non-crystalline In–Ga–Zn oxide with [In]:[Ga]:[Zn] = 10:1:1, In atom (bonded to 5 O; 2.53 Å from the defect) at interstitial H (charge -1; as a hydroxyl; nearest metals In at 2.4 Å, In at 2.5 Å, In at 2.5 Å, In at 2.6 Å and In at 3.1 Å) | LAK on r2SCAN geometries (remark: such values missed their lab check, which had only other elements; a learned potential made the glass; it may ionize in a larger cell; metals trap two of the electrons, and in HSE06 such forms are almost never as stable as charge +1; includes a lasting rearrangement of the glass) | QCC C_Q for In-115 326 MHz
non-crystalline In–Ga–Zn oxide with [In]:[Ga]:[Zn] = 2:1:3, In atom (bonded to 5 O; 3.90 Å from the defect) at an O vacancy holding one H (charge +1; as H on metal; the missing O was bonded to 1 In, 2 Ga and 1 Zn; nearest metals Ga at 1.8 Å, Zn at 2.0 Å, Ga at 2.3 Å, In at 2.6 Å and In at 3.3 Å) | r²SCAN (remark: such values missed their lab check, which had only other elements; a learned potential made the glass) | QCC C_Q for In-115 280 MHz | EFG tensor asymmetry 0.48
amorphous In2O3 (a-In2O3), In atom (bonded to 7 O; 3.68 Å from the defect) at an O vacancy (charge +2; the missing O was bonded to 3 In; nearest metals In at 2.2 Å, In at 2.6 Å, In at 2.7 Å, In at 3.4 Å and In at 3.7 Å) | HSE06 on r2SCAN geometries (remark: such values missed their lab check, which had only other elements; a learned potential made the glass; includes a lasting rearrangement of the glass) | QCC C_Q for In-115 40 MHz
amorphous In-Zn mixed oxide with a molar In-to-Zn ratio of 1:1, In atom (bonded to 6 O; 3.94 Å from the defect) at an O vacancy (charge 0; the missing O was bonded to 3 In and 1 Zn; nearest metals Zn at 1.9 Å, In at 2.1 Å, In at 2.2 Å, In at 2.7 Å and Zn at 3.3 Å) | r²SCAN (remark: such values missed their lab check, which had only other elements; a learned potential made the glass; the structure isn't a minimum in HSE06; it may ionize in a larger cell) | QCC C_Q for In-115 -174 MHz | EFG tensor asymmetry 0.23
a-InGaZnO4 (low density, 4.75 g/cc), In atom (bonded to 5 O; 2.99 Å from the defect) at interstitial H (charge -1; as H on metal; nearest metals In at 1.7 Å, In at 3.0 Å, Ga at 3.2 Å, In at 3.3 Å and Zn at 3.6 Å) | LAK on r2SCAN geometries (remark: such values missed their lab check, which had only other elements; a learned potential made the glass; usually not the lowest form at this charge) | QCC C_Q for In-115 -292 MHz
non-crystalline In–Ga–Zn oxide with [In]:[Ga]:[Zn] = 5:1:3, In atom (bonded to 6 O at 2.05 to 2.56 Å), no defects, quench #2 | r²SCAN (remark: such values missed their lab check, which had only other elements; a learned potential made the glass) | QCC C_Q for In-115 -195 MHz | EFG tensor asymmetry 0.41
non-crystalline In–Ga–Zn oxide with [In]:[Ga]:[Zn] = 3:1:2, In atom (bonded to 5 O and 1 H; to 6 O without the defect; 2.08 Å from the defect) at an O vacancy holding one H (charge -1; as H on metal; the missing O was bonded to 3 In and 1 Zn; nearest metals In at 1.7 Å, In at 2.1 Å, In at 2.5 Å, In at 2.7 Å and Zn at 3.7 Å) | r²SCAN (remark: such values missed their lab check, which had only other elements; a learned potential made the glass; it may ionize in a larger cell; metals trap two of the electrons, and in HSE06 such forms are almost never as stable as charge +1) | QCC C_Q for In-115 -174 MHz | EFG tensor asymmetry 0.89
non-crystalline In–Ga–Zn oxide with [In]:[Ga]:[Zn] = 4:1:1, In atom (bonded to 4 O; 3.49 Å from the defect) at an O vacancy holding one H (charge +1; as H on metal; the missing O was bonded to 1 In and 2 Ga; nearest metals Ga at 1.8 Å, In at 2.3 Å, Ga at 2.7 Å, In at 3.6 Å and In at 3.6 Å) | HSE06 on r2SCAN geometries (remark: such values missed their lab check, which had only other elements; a learned potential made the glass) | QCC C_Q for In-115 168 MHz
amorphous In-Zn mixed oxide with a molar In-to-Zn ratio of 1:3, In atom (bonded to 5 O at 2.08 to 2.21 Å), no defects, quench #3 | r²SCAN (remark: such values missed their lab check, which had only other elements; a learned potential made the glass; the sign means little, as η is near 1) | QCC C_Q for In-115 153 MHz | EFG tensor asymmetry 0.99
amorphous In-Ga oxide (In:Ga = 3:1), In atom (bonded to 6 O; 2.87 Å from the defect) at interstitial H (charge -1; as a hydroxyl; nearest metals In at 2.6 Å, Ga at 2.8 Å, Ga at 2.8 Å, In at 2.9 Å and Ga at 3.0 Å) | LAK on r2SCAN geometries (remark: such values missed their lab check, which had only other elements; a learned potential made the glass; it may ionize in a larger cell; metals trap two of the electrons, and in HSE06 such forms are almost never as stable as charge +1) | QCC C_Q for In-115 128 MHz
non-crystalline In–Ga–Zn oxide with [In]:[Ga]:[Zn] = 2:2:1, In atom (bonded to 6 O at 2.09 to 2.38 Å), no defects, quench #4 | HSE06 on r2SCAN geometries (remark: such values missed their lab check, which had only other elements; a learned potential made the glass) | QCC C_Q for In-115 -201 MHz
amorphous In-Zn mixed oxide with a molar In-to-Zn ratio of 1:2, In atom (bonded to 6 O; 3.33 Å from the defect) at an O vacancy holding two H (charge 0; as two H on metals; the missing O was bonded to 2 In and 2 Zn; nearest metals Zn at 1.9 Å, In at 2.1 Å, In at 2.2 Å, Zn at 3.0 Å and Zn at 3.3 Å) | LAK on r2SCAN geometries (remark: such values missed their lab check, which had only other elements; a learned potential made the glass) | QCC C_Q for In-115 250 MHz
amorphous In-Ga-Zn oxide (In:Ga:Zn = 2:1:1), In atom (bonded to 5 O at 2.06 to 2.17 Å), defect-free, quenched sample 1 | r²SCAN (remark: such values missed their lab check, which had only other elements; a learned potential made the glass) | QCC C_Q for In-115 -169 MHz | EFG tensor asymmetry 0.47
amorphous In-Zn mixed oxide with a molar In-to-Zn ratio of 2:1, In atom (bonded to 6 O; 2.59 Å from the defect) at interstitial H (charge -1; as a hydroxyl; nearest metals Zn at 2.5 Å, Zn at 2.6 Å, In at 2.6 Å, In at 2.6 Å and In at 2.8 Å) | HSE06 on r2SCAN geometries (remark: such values missed their lab check, which had only other elements; a learned potential made the glass; it may ionize in a larger cell; metals trap two of the electrons, and in HSE06 such forms are almost never as stable as charge +1; includes a lasting rearrangement of the glass) | QCC C_Q for In-115 -334 MHz
non-crystalline In–Ga–Zn oxide with [In]:[Ga]:[Zn] = 4:2:3, In atom (bonded to 5 O at 2.04 to 2.26 Å), no defects, quench #1 | r2SCAN with semicore states (remark: such values missed their lab check, which had only other elements; a learned potential made the glass) | QCC C_Q for In-115 -346 MHz